Relaxed structures from a DFT study of B on Ga's site at the Sb core of the 90° Shockley partial in GaSb (F-43m)

They can include metastable forms and reference structures, such as a clean host or a free molecule. Learned potentials proposed many of the starting structures, and made any amorphous part.

The defect in the dipole's cell (BGa287Sb288, charge -2), relaxed in r2SCAN:
576
Lattice="21.2393 -21.3152 0.0118 23.7565 21.3152 -0.032 0 0 17.3492" pbc="T T T"
Sb 22.115 -18.211 0.02
Ga 24.589 -17.312 0.018
Sb 16.964 -14.652 0.017
Sb 24.483 -14.655 0.014
Ga 19.473 -13.757 0.019
Ga 26.949 -13.72 0.007
Sb 11.88 -11.122 0.018
Sb 19.441 -11.093 0.016
Sb 26.913 -11.08 0.005
Ga 21.951 -10.208 0.013
Sb 29.414 -7.571 -0.002
Sb 21.986 -7.547 0.015
Ga 16.981 -6.651 0.007
Ga 24.495 -6.653 0.011
Ga 31.904 -6.72 0.015
Ga 9.302 -6.63 0.019
Sb 31.937 -4.085 0.001
Sb 9.21 -3.964 0.024
Sb 17.106 -3.988 0.004
Sb 24.615 -3.993 0.015
Ga 34.41 -3.225 0.04
Ga 4.143 -3.109 0.02
Ga 19.66 -3.109 0.014
Ga 27.129 -3.097 0.011
Sb 20.023 -0.461 0.019
Ga 1.227 0.445 0.037
Ga 38.685 0.391 -0.001
Ga 22.547 0.451 0.018
Sb 22.859 3.102 0.009
Sb 38.339 3.055 0.017
Sb 15.515 3.236 0.005
Ga 25.389 4 0.011
Ga 40.833 4.001 0.002
Ga 17.995 4.057 0.008
Sb 18.064 6.689 0.005
Sb 25.503 6.66 0.005
Ga 28.03 7.532 0.006
Ga 35.628 7.49 -0.01
Ga 20.547 7.573 0
Sb 13.117 10.196 -0.013
Sb 20.568 10.221 -0.002
Sb 28.064 10.199 0
Ga 15.618 11.019 0
Ga 23.057 11.113 -0.007
Ga 30.585 11.078 0.005
Sb 15.596 13.642 0.012
Sb 23.015 13.768 -0.011
Sb 30.556 13.751 -0.006
Ga 25.509 14.654 -0.011
Sb 25.402 17.311 -0.017
Ga 20.377 18.203 -0.019
Sb 34.804 -0.602 0.117
Sb 3.771 -0.452 0.102
Ga 8.598 0.427 0.084
Ga 14.944 0.676 0.351
Ga 12.656 0.663 1.348
Sb 13.225 -3.867 2.008
Sb 11.876 3.156 2.029
Sb 30.621 -11.091 2.149
Ga 13.171 -6.558 2.099
Ga 15.856 -3.048 2.15
Sb 37.43 -0.608 2.141
Ga 42.492 0.458 2.129
Ga 7.027 4.056 2.128
Ga 14.286 4.152 2.138
Ga 9.412 7.597 2.102
Sb 21.636 17.296 2.144
Ga 24.107 18.194 2.146
Sb 23.763 20.852 2.149
Sb 18.381 -18.201 2.189
Ga 20.868 -17.299 2.19
Sb 20.748 -14.645 2.183
Sb 28.187 -14.62 2.159
Ga 15.651 -13.804 2.187
Ga 23.241 -13.755 2.18
Sb 15.651 -11.113 2.176
Sb 23.202 -11.099 2.178
Ga 33.115 -10.264 2.167
Ga 10.623 -10.183 2.19
Ga 18.174 -10.21 2.187
Ga 25.692 -10.195 2.179
Sb 33.099 -7.639 2.177
Sb 10.633 -7.48 2.181
Sb 18.214 -7.536 2.194
Sb 25.723 -7.543 2.179
Ga 35.587 -6.834 2.182
Ga 20.744 -6.656 2.187
Ga 28.218 -6.655 2.17
Sb 35.561 -4.227 2.191
Sb 5.452 -3.976 2.198
Sb 20.875 -3.993 2.196
Sb 28.322 -4.002 2.179
Ga 37.964 -3.202 2.164
Ga 23.408 -3.091 2.188
Ga 30.828 -3.138 2.181
Ga 7.959 -3.026 2.235
Sb 31.094 -0.483 2.192
Sb 23.763 -0.443 2.19
Ga 18.904 0.445 2.213
Ga 26.336 0.448 2.168
Ga 33.558 0.454 2.171
Sb 34.288 3.021 2.217
Sb 4.592 3.099 2.176
Sb 19.149 3.102 2.179
Sb 26.651 3.1 2.168
Ga 36.94 3.843 2.176
Ga 29.229 3.945 2.177
Ga 21.647 4.003 2.179
Sb 29.303 6.623 2.166
Sb 36.885 6.555 2.164
Sb 21.762 6.66 2.169
Sb 14.35 6.762 2.17
Ga 31.86 7.451 2.167
Ga 16.846 7.565 2.176
Ga 24.264 7.559 2.171
Sb 16.852 10.196 2.182
Sb 24.302 10.22 2.165
Sb 31.875 10.161 2.161
Ga 19.321 11.11 2.161
Ga 26.809 11.109 2.165
Sb 19.273 13.759 2.151
Sb 26.783 13.774 2.162
Ga 21.752 14.645 2.156
Ga 29.294 14.671 2.166
Sb 16.41 -0.432 2.25
Ga 5.079 0.453 2.257
Sb 7.672 -0.361 2.421
Sb 12.665 -0.382 3.879
Sb 34.874 -0.675 4.145
Ga 12.076 -2.979 4.231
Ga 38.787 0.393 4.211
Ga 10.67 4.112 4.228
Sb 16.972 -14.659 4.348
Sb 24.486 -14.648 4.349
Ga 26.964 -13.748 4.342
Sb 19.449 -11.1 4.348
Sb 26.922 -11.097 4.342
Ga 14.391 -10.166 4.334
Ga 21.957 -10.211 4.347
Ga 29.405 -10.206 4.324
Sb 21.998 -7.552 4.348
Sb 29.419 -7.566 4.337
Sb 14.409 -7.471 4.308
Ga 31.908 -6.712 4.34
Ga 24.502 -6.646 4.347
Sb 24.634 -3.992 4.348
Sb 39.198 -4.048 4.343
Sb 41.334 -0.453 4.305
Ga 1.234 0.454 4.332
Sb 38.326 3.045 4.328
Sb 15.435 3.102 4.282
Sb 22.874 3.106 4.342
Sb 8.204 3.228 4.33
Ga 17.923 3.985 4.34
Ga 25.408 4 4.339
Ga 40.823 3.994 4.316
Sb 18.035 6.64 4.342
Sb 10.655 6.741 4.253
Sb 25.519 6.666 4.333
Ga 20.523 7.542 4.335
Ga 28.048 7.55 4.33
Ga 35.629 7.494 4.337
Ga 13.127 7.611 4.337
Sb 13.118 10.234 4.338
Sb 20.553 10.197 4.326
Sb 28.089 10.225 4.328
Ga 15.614 11.067 4.349
Ga 23.043 11.095 4.334
Ga 30.619 11.117 4.325
Sb 23.003 13.752 4.326
Sb 30.621 13.813 4.324
Ga 18.045 14.625 4.333
Ga 25.495 14.64 4.326
Sb 25.377 17.296 4.319
Ga 20.403 18.207 4.316
Sb 22.127 -18.203 4.357
Ga 24.602 -17.301 4.358
Ga 19.479 -13.763 4.351
Sb 11.881 -11.118 4.356
Ga 16.956 -6.611 4.359
Ga 9.385 -6.51 4.359
Sb 31.936 -4.08 4.366
Sb 17.046 -3.937 4.37
Sb 9.409 -3.797 4.364
Ga 34.415 -3.255 4.352
Ga 4.108 -3.123 4.354
Ga 19.622 -3.087 4.358
Ga 27.147 -3.091 4.358
Sb 3.748 -0.462 4.356
Sb 27.507 -0.451 4.363
Sb 19.988 -0.44 4.433
Ga 15.151 0.429 4.399
Ga 22.539 0.453 4.377
Sb 30.448 3.043 4.374
Ga 33.052 3.868 4.417
Sb 33.099 6.568 4.381
Sb 15.588 13.694 4.359
Ga 30.069 0.384 4.486
Ga 8.785 0.659 4.698
Ga 11.068 0.651 5.702
Sb 11.817 3.142 6.375
Ga 9.428 7.588 6.442
Sb 18.363 -18.204 6.523
Ga 20.856 -17.306 6.526
Sb 20.745 -14.647 6.523
Sb 28.189 -14.607 6.525
Ga 15.689 -13.764 6.512
Ga 23.24 -13.758 6.521
Sb 15.668 -11.087 6.498
Sb 23.201 -11.1 6.518
Sb 30.635 -11.089 6.487
Ga 10.622 -10.179 6.524
Ga 18.189 -10.204 6.513
Ga 25.691 -10.194 6.508
Ga 33.117 -10.219 6.512
Sb 33.112 -7.592 6.518
Sb 10.631 -7.481 6.526
Sb 18.228 -7.54 6.509
Sb 25.725 -7.542 6.515
Ga 20.754 -6.659 6.513
Ga 28.221 -6.651 6.508
Ga 35.595 -6.749 6.54
Ga 13.166 -6.559 6.498
Sb 5.424 -4.015 6.513
Sb 20.882 -4.001 6.51
Sb 28.335 -4.006 6.522
Sb 13.213 -3.866 6.488
Ga 7.917 -3.056 6.512
Ga 23.412 -3.098 6.513
Ga 37.975 -3.136 6.505
Ga 30.805 -3.04 6.52
Sb 23.763 -0.451 6.524
Sb 31.516 -0.51 6.515
Sb 37.729 -0.48 6.455
Ga 26.282 0.461 6.513
Ga 42.55 0.461 6.474
Sb 4.593 3.114 6.517
Sb 19.128 3.09 6.512
Sb 26.631 3.11 6.515
Ga 37.011 3.936 6.506
Ga 14.303 4.01 6.466
Ga 21.64 3.991 6.506
Ga 29.191 3.991 6.517
Ga 7.039 4.071 6.526
Sb 36.939 6.619 6.502
Sb 14.327 6.66 6.484
Sb 21.757 6.655 6.504
Sb 29.284 6.657 6.511
Ga 16.813 7.539 6.505
Ga 24.265 7.544 6.502
Ga 31.826 7.517 6.525
Sb 16.835 10.183 6.515
Sb 24.299 10.206 6.5
Sb 31.863 10.203 6.509
Ga 19.32 11.073 6.498
Ga 26.807 11.09 6.499
Sb 19.287 13.718 6.49
Sb 26.771 13.753 6.494
Ga 21.756 14.644 6.497
Ga 29.281 14.637 6.491
Sb 21.65 17.299 6.488
Ga 24.122 18.202 6.495
Sb 23.839 20.869 6.5
Sb 35.565 -4.122 6.561
Ga 15.808 -3.007 6.562
Sb 7.329 -0.438 6.619
Ga 4.846 0.449 6.565
Ga 18.677 0.449 6.593
Ga 35.146 0.37 6.611
Sb 34.486 2.99 6.56
Sb 16.07 -0.347 6.746
Sb 11.066 -0.414 8.212
Ga 30.059 0.377 8.525
Sb 14.441 -7.525 8.644
Sb 39.204 -4.09 8.647
Ga 11.706 -3.009 8.558
Ga 38.912 0.43 8.595
Ga 10.684 4.093 8.563
Sb 10.646 6.721 8.609
Ga 13.13 7.572 8.647
Sb 22.12 -18.208 8.698
Ga 24.594 -17.309 8.694
Sb 24.488 -14.651 8.689
Sb 16.971 -14.643 8.688
Ga 19.479 -13.753 8.692
Ga 26.954 -13.714 8.682
Sb 11.877 -11.116 8.695
Sb 19.443 -11.09 8.689
Sb 26.921 -11.072 8.679
Ga 14.399 -10.206 8.67
Ga 21.953 -10.205 8.686
Ga 29.411 -10.198 8.656
Sb 29.429 -7.556 8.673
Sb 21.986 -7.547 8.688
Ga 16.98 -6.65 8.68
Ga 24.494 -6.651 8.683
Ga 31.918 -6.689 8.688
Ga 9.301 -6.63 8.696
Sb 31.956 -4.05 8.683
Sb 9.208 -3.963 8.698
Sb 17.103 -3.988 8.676
Sb 24.614 -3.995 8.688
Ga 4.143 -3.111 8.7
Ga 19.656 -3.11 8.682
Ga 27.124 -3.09 8.673
Sb 20.017 -0.463 8.684
Sb 27.488 -0.451 8.669
Sb 41.396 -0.465 8.658
Ga 1.244 0.449 8.745
Ga 22.535 0.455 8.673
Sb 30.443 3.037 8.664
Sb 8.267 3.109 8.664
Sb 22.86 3.105 8.681
Sb 38.345 3.055 8.673
Sb 15.516 3.234 8.677
Ga 33.054 3.839 8.696
Ga 25.392 4 8.682
Ga 40.836 4.012 8.666
Ga 17.995 4.057 8.677
Sb 33.098 6.55 8.675
Sb 18.065 6.691 8.672
Sb 25.504 6.661 8.679
Ga 28.03 7.536 8.685
Ga 35.619 7.498 8.662
Ga 20.549 7.574 8.675
Sb 13.12 10.202 8.651
Sb 20.567 10.223 8.676
Sb 28.063 10.202 8.677
Ga 15.604 11.071 8.682
Ga 23.058 11.11 8.669
Ga 30.587 11.071 8.689
Sb 15.574 13.708 8.705
Sb 30.556 13.747 8.673
Sb 23.016 13.765 8.667
Ga 18.049 14.59 8.656
Ga 25.51 14.653 8.667
Sb 25.402 17.31 8.666
Ga 20.399 18.184 8.661
Ga 34.45 -3.254 8.796
Sb 3.781 -0.452 8.795
Ga 8.593 0.428 8.76
Ga 14.945 0.675 9.021
Sb 34.924 -0.668 9.201
Ga 12.656 0.663 10.021
Sb 37.534 -0.638 10.575
Sb 13.225 -3.868 10.683
Sb 11.877 3.156 10.702
Sb 28.189 -14.619 10.833
Sb 15.647 -11.116 10.85
Sb 30.626 -11.09 10.821
Ga 33.125 -10.272 10.834
Sb 33.112 -7.649 10.837
Ga 28.213 -6.659 10.84
Ga 13.17 -6.559 10.774
Sb 28.31 -4.007 10.843
Ga 37.988 -3.238 10.82
Ga 15.855 -3.049 10.824
Sb 31.078 -0.477 10.821
Ga 26.251 0.458 10.825
Sb 19.149 3.099 10.848
Ga 36.927 3.846 10.828
Ga 7.029 4.056 10.803
Ga 14.287 4.151 10.81
Sb 36.879 6.556 10.827
Sb 21.761 6.66 10.845
Sb 14.35 6.762 10.84
Ga 9.415 7.598 10.775
Ga 16.847 7.564 10.841
Ga 24.263 7.559 10.845
Sb 16.852 10.196 10.841
Sb 24.301 10.219 10.842
Ga 19.324 11.105 10.847
Ga 26.809 11.11 10.843
Sb 19.277 13.753 10.849
Sb 26.784 13.774 10.84
Ga 21.755 14.642 10.838
Ga 29.294 14.672 10.843
Sb 21.639 17.293 10.836
Ga 24.11 18.194 10.834
Sb 18.383 -18.197 10.858
Ga 20.871 -17.298 10.864
Sb 20.748 -14.644 10.858
Ga 15.649 -13.806 10.856
Ga 23.241 -13.756 10.854
Sb 23.2 -11.1 10.852
Ga 10.62 -10.184 10.87
Ga 18.17 -10.213 10.86
Ga 25.69 -10.197 10.851
Sb 10.632 -7.481 10.858
Sb 18.209 -7.539 10.867
Sb 25.718 -7.546 10.851
Ga 35.583 -6.791 10.92
Ga 20.738 -6.66 10.859
Sb 5.454 -3.976 10.876
Sb 20.862 -3.997 10.868
Ga 23.39 -3.094 10.852
Ga 30.808 -3.13 10.857
Ga 7.961 -3.026 10.913
Sb 16.41 -0.432 10.923
Sb 23.706 -0.443 10.863
Ga 18.903 0.443 10.882
Ga 5.084 0.454 10.944
Ga 42.487 0.463 10.86
Sb 34.294 2.975 10.92
Sb 4.594 3.099 10.853
Sb 26.637 3.102 10.85
Ga 21.646 4.002 10.852
Ga 29.22 3.952 10.851
Sb 29.296 6.626 10.85
Ga 31.857 7.441 10.878
Sb 31.875 10.155 10.854
Sb 23.76 20.852 10.86
Sb 35.55 -4.164 10.993
Sb 7.675 -0.361 11.102
Ga 33.574 0.397 11.229
Sb 12.67 -0.382 12.553
Ga 12.079 -2.978 12.907
Ga 38.558 0.431 12.902
Ga 10.671 4.109 12.901
Sb 10.654 6.737 12.927
Sb 22.124 -18.205 13.034
Ga 24.599 -17.305 13.033
Sb 16.962 -14.662 13.021
Sb 24.48 -14.655 13.024
Ga 19.472 -13.768 13.025
Ga 26.958 -13.761 13.016
Sb 11.877 -11.133 13.031
Sb 19.442 -11.106 13.022
Sb 26.91 -11.113 13.015
Ga 14.386 -10.176 13.01
Ga 21.95 -10.218 13.02
Ga 29.392 -10.235 12.997
Sb 21.986 -7.559 13.02
Sb 29.391 -7.601 13.007
Sb 14.406 -7.478 12.983
Ga 31.891 -6.808 13.005
Ga 24.489 -6.656 13.016
Ga 16.952 -6.616 13.034
Ga 9.387 -6.51 13.035
Sb 31.893 -4.188 13.005
Sb 24.606 -4.001 13.015
Sb 39.168 -4.018 13.046
Sb 17.041 -3.941 13.046
Sb 9.413 -3.797 13.039
Ga 4.11 -3.122 13.033
Ga 19.617 -3.09 13.034
Ga 27.111 -3.105 13.007
Sb 3.745 -0.462 13.042
Sb 27.4 -0.456 13.017
Sb 41.164 -0.462 12.959
Ga 29.912 0.409 12.992
Ga 1.228 0.453 13.031
Sb 30.451 3.033 13.047
Sb 15.435 3.102 12.956
Sb 22.865 3.105 13.02
Sb 38.319 3.086 12.979
Sb 8.205 3.226 13.005
Ga 17.925 3.979 13.011
Ga 25.395 4.006 13.013
Ga 40.837 3.994 12.984
Sb 18.036 6.633 13.007
Sb 25.514 6.67 13.011
Ga 20.522 7.539 13.013
Ga 35.62 7.475 13.012
Ga 13.128 7.602 13.01
Ga 28.042 7.554 13.009
Sb 13.117 10.223 13.011
Sb 20.554 10.194 13.01
Sb 28.087 10.228 13.006
Ga 15.621 11.029 13.019
Ga 23.043 11.094 13.011
Ga 30.616 11.124 13.004
Sb 15.601 13.651 13.039
Sb 23.004 13.751 13.007
Sb 30.622 13.817 13.001
Ga 18.032 14.641 13.023
Ga 25.495 14.64 13.005
Sb 25.38 17.296 13.002
Ga 20.379 18.208 12.996
Sb 19.971 -0.441 13.113
Ga 15.156 0.429 13.074
Ga 22.515 0.454 13.059
Sb 33.107 6.503 13.083
Ga 34.315 -3.245 13.178
Ga 33.111 3.769 13.161
Ga 8.793 0.659 13.373
Sb 33.893 -0.625 13.764
Ga 11.075 0.651 14.377
Sb 31.227 -0.647 15.029
Sb 37.389 -0.391 15.134
Ga 42.425 0.447 15.141
Sb 11.818 3.142 15.051
Ga 14.303 4.009 15.143
Ga 9.424 7.574 15.117
Sb 18.35 -18.206 15.198
Ga 20.848 -17.314 15.199
Sb 20.734 -14.656 15.198
Sb 28.184 -14.615 15.2
Ga 15.676 -13.786 15.19
Ga 23.23 -13.769 15.195
Sb 15.66 -11.105 15.173
Sb 23.188 -11.111 15.192
Sb 30.625 -11.106 15.162
Ga 33.111 -10.253 15.19
Ga 10.623 -10.185 15.197
Ga 18.182 -10.214 15.189
Ga 25.679 -10.214 15.181
Sb 25.7 -7.564 15.186
Sb 33.096 -7.633 15.197
Sb 10.633 -7.485 15.2
Sb 18.223 -7.547 15.184
Ga 35.593 -6.846 15.213
Ga 20.749 -6.664 15.189
Ga 28.195 -6.694 15.178
Ga 13.167 -6.562 15.173
Sb 5.428 -4.013 15.187
Sb 20.877 -4.005 15.187
Sb 28.257 -4.049 15.182
Sb 13.215 -3.868 15.164
Ga 30.749 -3.244 15.159
Ga 7.922 -3.056 15.186
Ga 23.406 -3.102 15.189
Ga 37.866 -3.076 15.175
Ga 15.809 -3.008 15.24
Sb 23.745 -0.453 15.206
Ga 4.857 0.448 15.239
Ga 26.254 0.471 15.192
Sb 4.593 3.111 15.192
Sb 19.124 3.091 15.189
Sb 26.622 3.115 15.188
Ga 37.018 3.899 15.196
Ga 21.636 3.987 15.185
Ga 29.184 3.985 15.178
Ga 7.038 4.066 15.201
Sb 36.923 6.586 15.174
Sb 14.327 6.659 15.162
Sb 21.755 6.65 15.182
Sb 29.286 6.653 15.182
Ga 16.82 7.516 15.176
Ga 24.261 7.545 15.18
Ga 31.83 7.516 15.19
Sb 16.846 10.152 15.183
Sb 24.298 10.205 15.177
Sb 31.863 10.202 15.179
Ga 19.316 11.081 15.176
Ga 26.806 11.09 15.175
Sb 19.28 13.734 15.174
Sb 26.773 13.753 15.17
Ga 29.281 14.641 15.165
Ga 21.75 14.652 15.171
Sb 21.638 17.31 15.166
Ga 24.112 18.207 15.167
Sb 23.758 20.866 15.162
Sb 35.545 -4.23 15.254
Sb 7.337 -0.438 15.292
Ga 18.675 0.449 15.277
Sb 34.603 2.713 15.278
Sb 16.069 -0.347 15.426
B 35.16 0.358 15.404
Sb 11.071 -0.414 16.886
Ga 11.708 -3.009 17.233
Ga 10.684 4.09 17.239
Ga 14.4 -10.208 17.346
Ga 29.403 -10.21 17.331
Sb 14.443 -7.527 17.319
Sb 39.161 -4.023 17.31
Sb 27.529 -0.456 17.302
Sb 41.25 -0.462 17.328
Ga 30.107 0.435 17.291
Sb 8.267 3.107 17.34
Sb 30.484 3.072 17.316
Ga 33.121 3.815 17.316
Sb 33.113 6.534 17.315
Sb 10.644 6.718 17.287
Ga 13.127 7.569 17.327
Ga 18.028 14.638 17.322
